First-principles data

Formula & System & Functional & Remark & Change in ionization potential relative to the bare film (from the bulk VBM, averaged over both surfaces) [eV] \\
\hline
a free-standing (101) film of 5 cation layers cut from tetragonal (P42/nmc) Hf0.5Zr0.5O2 & indexed on a 3.6 × 3.6 × 5.2 Å cell, Hf and Zr in alternate planes, with 3 HCl taken up on each face per 45 Å² cell & one-shot HSE06 on r²SCAN+rVV10 orbitals and geometries & not checked against measurements; it may have no barrier to the lower form; sensitive to the arrangement of H; only metastable & 1.10 \\
unsupported (101) thin film of I41/amd anatase TiO$_{2}$ with a thickness of 4 metal-atom layers & 2×1 in-plane cell, uptake of 4 HF per face per 39 Å² & one-shot HSE06 on r²SCAN+rVV10 orbitals and geometries & not checked against measurements; some molecules are loosely bound and turn easily; sensitive to the arrangement of H & 0.83 \\
slab model of the monoclinic ZrO$_{2}$ ($\bar{1}$01) surface (P21/c, free-standing, 8 cation layers) & 3 HCl adsorbed on each surface per 35 Å² cell & one-shot HSE06 on r²SCAN+rVV10 orbitals and geometries & not checked against measurements; sensitive to the arrangement of H & 1.81 \\
unsupported 8-cation-layer slab model of the (01$\bar{1}$2) surface of α-Al$_{2}$O$_{3}$ (corundum, R$\bar{3}$c) & top and bottom surfaces each with 2 HF added per 24 Å², Miller indices of the 4.8 × 4.8 × 13.0 Å cell & one-shot HSE06 on r²SCAN+rVV10 orbitals and geometries & not checked against measurements; sensitive to the arrangement of H & 2.56 \\